Calculated properties

## rhombohedral BaCa₆(10-10) surface [R-3], 14.2 Å thick film
vdW-DF2 results
E_vac − EF: 1.47 eV